Within PBEsol ΔSCF on r²SCAN+rVV10 geometries, a C atom (in C3H10NSi; bonded to 3 H and Si; one of 3 alike) of reacted SiMe3(NHSiMe3) (split into C3H9Si (on O) and C3H10NSi (on Zr)) on clean monoclinic ZrO₂(-111) surface (coverage 0.75 per nm²) (remark: not checked against measurements; other products may be lower) is found to have a core-level C 1s binding-energy shift (relative to C bonded to 3 H and Si in gaseous SiMe3(NHSiMe3)) of -0.49 eV.
A Ga atom (bonded to 5 O; 2.62 Å from the defect) at interstitial H (charge +1; as a hydroxyl; nearest metals Ga at 2.4 Å, Ga at 2.5 Å, In at 2.5 Å, Ga at 2.6 Å and In at 2.8 Å) in non-crystalline In-Ga oxide of metal composition In:Ga = 1:2 was studied in LAK on r²SCAN geometries (remark: such values missed their lab check; a learned potential made the glass), where its quadrupole coupling C_Q of ⁷¹Ga equals -8.6 MHz.
Within TASK, a Si vacancy near the interface of HfO2 on Si(001) (4.6 Å into the Si from interface 2, the lower (001) face of Si against HfO2, at a site bonded to 4 Si) (remark: one site in one model; one charge is only metastable; the same calculation in HSE06 missed its lab check) is found to have a transition level above valence band of Si (+2/+1) of -0.36 eV, a transition level above valence band of Si (+2/0) of -0.48 eV and a transition level above valence band of Si (+1/0) of -0.59 eV.
An O atom (neighbours Ga at 1.80 Å (which has 4 O), Ga at 1.87 Å (4 O), Ga at 2.13 Å (6 O)) in amorphous Ga₂O₃ (defect-free, quenched sample 8, 1 eV broadening, energy scale calibrated to ZnO's measured peak) was studied in LAK with a full core hole on r²SCAN geometries (remark: not checked against measurements; a learned potential made the glass), where its peak cross-section of the O K-edge absorption (1st of 2 peaks) equals 0.83 Mb and its peak cross-section of the O K-edge absorption (2nd of 2 peaks) equals 0.97 Mb.
A C atom (in C6H6N; bonded to H and 2 C; one of 5 alike) of the adsorbed product of the step OH* + aniline → NHPh* + H2O on SiO₂(101) (α-cristobalite, single SiOH: 4.9 nm⁻²) (coverage 0.61 per nm²) was studied in HSE06 ΔSCF on r²SCAN+rVV10 geometries (remark: not checked against measurements; the product may have lower forms), where its core-level C 1s binding-energy shift (relative to C bonded to H and 2 C in gaseous aniline, C-C 1.39 to 1.40 Å) equals 0.05 eV.
A surface O atom (bonded to 3 Mg, and to B of the adsorbate; 0.3 Å above the adsorbate-free surface's top heavy atom) beside intact adsorbed BCl3 on OH-terminated MgO(111) with a bridging OH density of 13.1 nm⁻² (coverage 1.09 per nm²) was studied in r²SCAN+rVV10 (remark: a bond of the surface opens), where its shortest bond length O-Mg equals 2.13 Å, its longest bond length O-Mg equals 2.20 Å and its bond length O-B (to the adsorbate) equals 1.36 Å.
Al on Ga's site next to Fe on Ga's site in wurtzite GaN (P63mc) (charge 0, spin 5/2, about C1 symmetry, nucleus: Ga with 4 N at 1.94 to 1.95 Å, 3.18 Å from the atom with the most spin, the lower in isotropic coupling's size of 2 such) was studied in hybrid DFT (HSE06), where its quadrupole coupling eQVzz/h of ⁶⁹Ga equals 3.43 MHz, its field-gradient asymmetry η equals 0.11, its net spin on the atom (in its Voronoi cell) equals 0.008 electrons, its net s spin on the atom (in its PAW sphere) equals 0.002 electrons, its net p spin on the atom (in its PAW sphere) equals 0.004 electrons and its net d spin on the atom (in its PAW sphere) equals 0.003 electrons.
The reaction Ni* + 2 Cl* + Hacnac(g) → Ni vacancy + NiCl(acnac)(g) + HCl(g) (acnac = 4-iminopent-2-en-2-olate) at a top Ni atom (originally bonded to 5 Cl) on NiCl2(10-14) (1.44 nm² cell) was studied in rev-vdW-DF2//r²SCAN+rVV10 (remark: r2SCAN+rVV10 missed its lab check on which materials etch; another spin state is close in energy), where its overall reaction energy per atom removed equals 2.47 eV.